thiogallate-type cadmium thioaluminate, (110) plane strained biaxially by -1.2% by DFT-r2SCAN (remark: doubtful) -> hole mass (harmonic mean over directions) 1.437 m_e